According to PBEsol, BVS4 in I-4 has a lowest optical phonon at the zone centre (negative if imaginary) of 66.97 cm⁻¹. According to MACE-MPA-0+D3(BJ) (machine-learned potential), BiSb3SeTe5 in Cm has a lowest optical phonon at the zone centre (negative if imaginary) of 41.68 cm⁻¹. According to SevenNet-0 (machine-learned potential), WMoSi4 in C2/m has a lowest optical phonon at the zone centre (negative if imaginary) of 78.20 cm⁻¹. At the EAM (force field) level, Pt2AgCu3 in Amm2 shows a lowest optical phonon at the zone centre (negative if imaginary) of 101.2 cm⁻¹. At the PET-MAD-S 1.6 (machine-learned potential) level, CdZn2SeTe2 in P3m1 shows a lowest optical phonon at the zone centre (negative if imaginary) of 31.22 cm⁻¹. According to EAM (force field), Pt2Pd3 in C2/m has a lowest optical phonon at the zone centre (negative if imaginary) of 84.01 cm⁻¹. At the PET-OMat-S (machine-learned potential) level, NiCuAl2 in Imm2 shows a lowest optical phonon at the zone centre (negative if imaginary) of 135.8 cm⁻¹. At the Stillinger-Weber (force field) level, CdHg4Te5 in I-4m2 shows a lowest optical phonon at the zone centre (negative if imaginary) of 30.51 cm⁻¹. At the SevenNet-l3i5 (machine-learned potential) level, PtPdSi in C2/m (remark: doubtful) shows a lowest optical phonon at the zone centre (negative if imaginary) of 81.12 cm⁻¹. At the PET-MAD-S 1.6+D3(BJ) (machine-learned potential) level, BiSbS2I2 in Pmc21 shows a lowest optical phonon at the zone centre (negative if imaginary) of 28.47 cm⁻¹. According to MACE-MPA-0 (machine-learned potential), CdHg4S5 in I-4m2 has a lowest optical phonon at the zone centre (negative if imaginary) of 23.27 cm⁻¹. At the SevenNet-0+D3(BJ) (machine-learned potential) level, Sb4SSe3Te2 in Cm shows a lowest optical phonon at the zone centre (negative if imaginary) of 31.88 cm⁻¹. According to MACE-MPA-0 (machine-learned potential), AuInTe2 in P3m1 has a lowest optical phonon at the zone centre (negative if imaginary) of 24.25 cm⁻¹. At the PET-OMat-S (machine-learned potential) level, TiMo6 in C2/m shows a lowest optical phonon at the zone centre (negative if imaginary) of 114.8 cm⁻¹. At the MACE-MPA-0 (machine-learned potential) level, CaMgH4 in P2_1/m shows a lowest optical phonon at the zone centre (negative if imaginary) of 101.9 cm⁻¹. At the PET-MAD-S 1.6 (machine-learned potential) level, PbSiGe2 in R3m shows a lowest optical phonon at the zone centre (negative if imaginary) of 48.21 cm⁻¹. At the PET-OMat-S (machine-learned potential) level, In2Ga2AlP5 in R3m shows a lowest optical phonon at the zone centre (negative if imaginary) of 43.17 cm⁻¹. At the PET-MAD-S 1.6 (machine-learned potential) level, CdZn4S3Te2 in R3m shows a lowest optical phonon at the zone centre (negative if imaginary) of 31.29 cm⁻¹. According to EAM (force field), W2Mo5 in C2/m has a lowest optical phonon at the zone centre (negative if imaginary) of 137.2 cm⁻¹. According to MACE-MPA-0 (machine-learned potential), CoNi2Cu in Pmm2 has a lowest optical phonon at the zone centre (negative if imaginary) of 123.0 cm⁻¹. At the LDA level, ZrSnSe4 in P2/m shows a lowest optical phonon at the zone centre (negative if imaginary) of 37.79 cm⁻¹. According to LDA, TlGaGe2Te2 in R3m has a lowest optical phonon at the zone centre (negative if imaginary) of 30.62 cm⁻¹. According to PBE, Y2ScInN4 in Cm has a lowest optical phonon at the zone centre (negative if imaginary) of 102.2 cm⁻¹. According to MACE-MPA-0 (machine-learned potential), NiAgCu2 in P2_1/m has a lowest optical phonon at the zone centre (negative if imaginary) of 61.68 cm⁻¹.